{"formula": "La₂MnFeO₆", "sg": "R3̄", "xc": "SevenNet-l3i5 (machine-learned potential)", "lowest optical phonon frequency at Γ (imaginary shown as negative) [cm⁻¹]": -256.7}
{"formula": "matlockite-type GdOCl", "case": "under uniaxial strain of -3% in the [001] direction", "xc": "HSE06+BSE", "remark": "doubtful", "Eb^exc of the direct-exciton ground state [eV]": 0.862, "lowest dipole-allowed exciton energy [eV]": 5.305, "BSE refractive index at 589 nm": 2.033}
{"formula": "SnZnTe₂", "sg": "P3m1", "xc": "rev-vdW-DF2", "bulk modulus B [GPa]": 23}
{"formula": "ZnIrF₆", "sg": "P3̄1c", "xc": "DFT-PBEsol", "lattice constant a [angstrom]": 4.950, "lattice parameter c [angstrom]": 9.288, "calculated density [g/cm^3]": 6.262, "average distance from each atom to its closest neighbor [angstrom]": 1.954}
{"formula": "BaLaMn₂S₅", "sg": "P4/mmm", "xc": "DFT (LDA)", "atomic volume [Å³ per atom]": 20}
{"formula": "Hf₃NiO", "sg": "Cmcm", "xc": "BEEF-vdW", "computed bandgap [eV]": 0.0}
{"formula": "Ti₂WMn₃", "sg": "P4/mmm", "xc": "DFT-PBEsol", "atomic volume [Å³ per atom]": 13}
{"formula": "V₃Pt₅", "sg": "P4/mmm", "xc": "vdW-DF3-opt1", "DOS near EF (about ±0.2 eV) [states/eV per atom]": 0.793}
{"formula": "Ta2Ru4NiRh", "sg": "P4/mmm", "xc": "DFT-r2SCAN", "formation enthalpy [eV atom⁻¹]": -0.3}
{"formula": "PbCd₂S₃", "sg": "P3m1", "xc": "DFT-PBEsol", "remark": "doubtful", "me* [m0]": 0.76}
{"formula": "MgHg₃S₂Se₂", "sg": "R3̄m", "xc": "TM", "DOS near EF (about ±0.2 eV) [states/eV per atom]": 0.393}
{"formula": "Y₃PdAg₂", "sg": "P4/mmm", "xc": "PET-OMat-S (machine-learned potential)", "c44 [GPa]": 29.35, "polycrystalline Poisson's ratio ν (Hill average)": 0.366, "polycrystalline P-wave velocity [km/s]": 3.702, "polycrystalline shear wave velocity [km/s]": 1.701, "Debye characteristic temperature from elastic data [K]": 199.7}
{"formula": "Y4CoRhPd", "sg": "P2/m", "xc": "DFT-PBEsol", "bulk modulus B [GPa]": 86}
{"formula": "SrSnSe₂", "sg": "Pmc2₁", "xc": "GLLB-SC", "computed bandgap [eV]": 0.7}
{"formula": "CsPbI3", "sg": "Cmcm", "case": "-0.8% biaxial strain in the (001) plane", "xc": "DFT-r2SCAN", "longest center-to-vertex distance in the Cs coordination polyhedron [angstrom]": 4.029, "strain component in the direction normal to (001) [%]": 0.545}
{"formula": "In₂Al₂PAs₃", "sg": "Cmmm", "case": "at 4 gigapascals", "xc": "DFT (LDA)", "DOS near EF (about ±0.2 eV) [states/eV per atom]": 0.458}
{"formula": "ZrSnTe₄", "sg": "Imm2", "xc": "r²SCAN+rVV10", "computed bandgap [eV]": 0.0}
{"formula": "ScSb₃Se₄Te₂", "sg": "Cm", "xc": "r²SCAN+D3(BJ)", "me* [m0]": 0.30}
{"formula": "Nb₂W₂CN₂", "sg": "C2", "case": "ordered C2 structure", "xc": "HSEsol", "DOS near EF (about ±0.4 eV) [states/eV per atom]": 0.259}
{"formula": "double perovskite MgLa₂GeO₆", "case": "(0001) biaxial strain, ε = -3%", "xc": "DFT-HSE06", "remark": "doubtful", "hole effective mass mh* harmonically averaged over directions [m0]": 1.600}
{"formula": "α-KrF₂", "case": "at 1 gigapascals", "xc": "HSE06+D3", "computed smallest direct gap [eV]": 5.484}
{"formula": "UCuSb2", "sg": "P4/nmm", "xc": "PBEsol+SOC", "net magnetic moment μ [Bohr magnetons per atom]": 0.5}
{"formula": "HfSnSe₂Te₂", "sg": "Pm", "xc": "r²SCAN+D3(BJ)", "formation enthalpy [eV atom⁻¹]": -0.7}
{"formula": "Ti4FeCo3", "sg": "P4/mmm", "xc": "EAM (force field)", "atomic volume [Å³ per atom]": 14}